Calculated properties

r2SCAN predicts that a neutral thorium vacancy (V_Th) in ThSiS in I4/mmm (30 atoms per supercell) has an average outward displacement of the defect's nearest neighbors of 0.053 angstrom and a greatest distance moved by any host atom of 0.139 angstrom.

LDA gives a neutral Sn vacancy in Ta3Sn in Pm-3n (32-atom cell) an average outward displacement of the defect's nearest neighbors of -0.078 angstrom and a greatest distance moved by any host atom of 0.087 angstrom.

PBE predicts that a neutral hafnium vacancy (V_Hf) (14-fold site) in Sn7CuHf10 in P-31m (36 atoms per supercell) has an average outward displacement of the defect's nearest neighbors of -0.018 angstrom and a greatest distance moved by any host atom of 0.122 angstrom.

PBEsol predicts that a neutral nitrogen vacancy (V_N) (next to 3 Cu) in Ga2CuSiN4 in P-6m2 (32 atoms per supercell) has an average outward displacement of the defect's nearest neighbors of -0.338 angstrom and a greatest distance moved by any host atom of 0.338 angstrom.

PBE predicts that a neutral germanium vacancy (V_Ge) (site 3 of 5) in SnSi4Ge5 in Cm (30 atoms per supercell) has an average outward displacement of the defect's nearest neighbors of -0.504 angstrom and a greatest distance moved by any host atom of 1.945 angstrom.

PBEsol predicts that a neutral oxygen vacancy (V_O) (next to 2 As and 1 Ni) in NiAs2O4 in P4_2/mbc (28 atoms per supercell) has an average outward displacement of the defect's nearest neighbors of -0.344 angstrom and a greatest distance moved by any host atom of 0.630 angstrom.

PBE gives a neutral zinc vacancy (V_Zn) in defect chalcopyrite Al2ZnSe4 (35 atoms per supercell) an average outward displacement of the defect's nearest neighbors of -0.086 angstrom and a greatest distance moved by any host atom of 0.102 angstrom.

PBEsol gives a neutral Zn vacancy in Sr3Zn4Sb4 in C2/m (33-atom cell) an average outward displacement of the defect's nearest neighbors of 0.022 angstrom and a greatest distance moved by any host atom of 0.485 angstrom.

r2SCAN predicts that a neutral lithium vacancy (V_Li) in antifluorite Li2S (48 atoms per supercell) has an average outward displacement of the defect's nearest neighbors of 0.120 angstrom and a greatest distance moved by any host atom of 0.167 angstrom.

PBEsol predicts that a neutral Al-on-As antisite in Al2AsSb in P3m1 (36-atom cell) has an average outward displacement of the defect's nearest neighbors of 0.039 angstrom and a greatest distance moved by any host atom of 0.086 angstrom.

PBE gives a neutral indium vacancy (V_In) in Al2GaInN4 in I-4 (32 atoms per supercell) an average outward displacement of the defect's nearest neighbors of 0.275 angstrom and a greatest distance moved by any host atom of 0.282 angstrom.

PBE+D3(BJ) gives a neutral sulfur vacancy (V_S) (next to 1 Pt and 2 Sn) in PtSnS4 in P2/m (24 atoms per supercell) an average outward displacement of the defect's nearest neighbors of 0.054 angstrom and a greatest distance moved by any host atom of 0.736 angstrom.

PBEsol predicts that a neutral molybdenum vacancy (Vac_Mo) in MoVN2 in P-3m1 (36 atoms per supercell) has an average outward displacement of the defect's nearest neighbors of 0.014 angstrom and a greatest distance moved by any host atom of 0.112 angstrom.

LDA gives a neutral oxygen vacancy (V_O) (next to 2 Ge) in GeSiN2O in Cm (30 atoms per supercell) an average outward displacement of the defect's nearest neighbors of -0.271 angstrom and a greatest distance moved by any host atom of 0.306 angstrom.

PBE predicts that a neutral Ca vacancy in CaCuO2 in P4/mmm (32-atom cell) has an average outward displacement of the defect's nearest neighbors of 0.149 angstrom and a greatest distance moved by any host atom of 0.153 angstrom.

PBEsol predicts that a neutral antimony-on-aluminum antisite (Sb_Al) in AlSb (54 atoms per supercell) has an average outward displacement of the defect's nearest neighbors of 0.245 angstrom and a greatest distance moved by any host atom of 0.245 angstrom.

PBEsol predicts that a neutral O vacancy in Na2SeO4 in Fddd (28-atom cell) has an average outward displacement of the defect's nearest neighbors of -0.206 angstrom and a greatest distance moved by any host atom of 0.280 angstrom.

r2SCAN predicts that a neutral silver-on-sodium antisite (Ag_Na) in AgNaSe in P4/nmm (24 atoms per supercell) has an average outward displacement of the defect's nearest neighbors of -0.039 angstrom and a greatest distance moved by any host atom of 0.120 angstrom.

r2SCAN predicts that a neutral yttrium vacancy (V_Y) in half-Heusler BiPtY (24 atoms per supercell) has an average outward displacement of the defect's nearest neighbors of 0.074 angstrom and a greatest distance moved by any host atom of 0.103 angstrom.

r2SCAN gives a neutral O vacancy (site 2 of 2) in MgSb2O6 in P42/mnm (36-atom cell) an average outward displacement of the defect's nearest neighbors of -0.020 angstrom and a greatest distance moved by any host atom of 0.085 angstrom.

PBE predicts that a neutral germanium vacancy (V_Ge) (site 4 of 5) in Ge5Si11 in Pm (32 atoms per supercell) (remark: doubtful: the cell, or its vacuum, may be too small for this result) has an average outward displacement of the defect's nearest neighbors of 0.192 angstrom and a greatest distance moved by any host atom of 0.831 angstrom.

PBEsol predicts that a neutral carbon-on-nitrogen antisite (C_N) in Ti3HfCN in Amm2 (24 atoms per supercell) has an average outward displacement of the defect's nearest neighbors of 0.023 angstrom and a greatest distance moved by any host atom of 0.033 angstrom.

PBE predicts that a neutral aluminum-on-boron antisite (Al_B) (site 2 of 2) in B4AlSb5 in Cm (30 atoms per supercell) has an average outward displacement of the defect's nearest neighbors of 0.245 angstrom and a greatest distance moved by any host atom of 0.269 angstrom.

PBEsol predicts that a neutral silicon vacancy (V_Si) (site 1 of 3) in Ti3ZrSi8 in C222 (24 atoms per supercell) has an average outward displacement of the defect's nearest neighbors of -0.018 angstrom and a greatest distance moved by any host atom of 0.103 angstrom.

PBE predicts that a neutral cobalt vacancy (V_Co) in Al9Co2Eu in P6/mmm (24 atoms per supercell) has an average outward displacement of the defect's nearest neighbors of -0.009 angstrom and a greatest distance moved by any host atom of 0.137 angstrom.

LDA predicts that a neutral Ga-on-Sb antisite (site 5 of 5) in Ga6PSb5 in P1 (24-atom cell) has an average outward displacement of the defect's nearest neighbors of -0.166 angstrom and a greatest distance moved by any host atom of 0.195 angstrom.

r2SCAN predicts that a neutral tantalum vacancy (V_Ta) in sulvanite-type TaCu3S4 (32 atoms per supercell) has an average outward displacement of the defect's nearest neighbors of -0.112 angstrom and a greatest distance moved by any host atom of 0.203 angstrom.

PBE+D3(BJ) gives a neutral hafnium vacancy (V_Hf) in 1T-HfS2 (27-atom supercell at -3% (0001) epitaxial strain) (remark: doubtful: the cell, or its vacuum, may be too small for this result) an average outward displacement of the defect's nearest neighbors of 0.074 angstrom and a greatest distance moved by any host atom of 1.051 angstrom.

r2SCAN gives a neutral P-on-Ru antisite in ZrRuP in P31m (27-atom cell) an average outward displacement of the defect's nearest neighbors of 0.006 angstrom and a greatest distance moved by any host atom of 0.305 angstrom.

PBEsol gives a neutral sodium vacancy (V_Na) in rocksalt NaF (32 atoms per supercell) an average outward displacement of the defect's nearest neighbors of 0.127 angstrom and a greatest distance moved by any host atom of 0.127 angstrom.

r2SCAN predicts that a neutral arsenic vacancy (V_As) (site 1 of 6) in AlInAs2 in P1 (24 atoms per supercell) has an average outward displacement of the defect's nearest neighbors of -0.080 angstrom and a greatest distance moved by any host atom of 0.793 angstrom.

PBEsol gives a neutral bismuth vacancy (V_Bi) in Bi2O2Se in I4/mmm (25 atoms per supercell) an average outward displacement of the defect's nearest neighbors of 0.150 angstrom and a greatest distance moved by any host atom of 0.152 angstrom.